Within ωB97X-D3(BJ), gaseous Nb(NtBu)Cl⁻ (quartet, anion of: (tert-butylimido)chloroniobium) (remark: a ground state's spin is unsure) is found to have a niobium–nitrogen distance of 1.802 Å, a niobium–chlorine distance of 2.476 Å and a Cl–Nb–N angle of 156 degrees.
the product complex of the gas-phase silylation Nb(N(CH3)2)5 + SiH4 → Nb(N(CH3)2)4(SiH3) + HN(CH3)2 (spin multiplicity 1) was studied in ωB97X-D3(BJ), where its Nb–N separation for the bond that undergoes scission in the reaction equals 2.50 Å, its Mayer bond order (MBO) of the Nb–N bond cleaved during the reaction equals 0.31, its H–Si separation for the bond that undergoes scission in the reaction equals 4.13 Å, its Mayer bond order (MBO) of the H–Si bond cleaved during the reaction equals 0.00, its separation of the niobium and silicon atoms between which the reaction forms a bond equals 2.68 Å and its Mayer bond index of the Nb-Si bond that the reaction creates equals 0.89.
Within B3LYP-D4/C-PCM, the second transition state in the aqueous cleavage of the Nb-N bond of NbO(OH)2-NHNbO(OH)2 (a cluster model of the oxidised surface of a nitride of Nb) by H2O2 (keeping its O-O bond) (3 further explicit waters, etchant at 1 mol/L, a path on which the metal first binds the new group; at this point: H transfer) is found to have a Nb–N_LG distance (LG: leaving group) of 2.173 Å and an imaginary-mode frequency ν$_i$ (magnitude) of 297 cm⁻¹.
Within PBE0-D3(BJ), gaseous Nb(NtBu)Cl3 is found to have a Nb-L bond length (L bound through N) of 1.715 Å, a Nb-L bond length (L bound through Cl) of 2.295 Å, an IAO net atomic charge on the central niobium atom of 1.24 e and a net atomic charge of the central niobium atom by Bader partitioning of 2.31 e.
Within ωB97X-D3(BJ), gaseous Nb(NtBu)Br2 (name: dibromo(tert-butylimido)niobium) is found to have a niobium–nitrogen distance of 1.718 Å, a Nb–Br distance (center to ligand) of 2.457 Å, a Br–Nb–Br angle of 135 degrees and a Br–Nb–N angle of 112 degrees.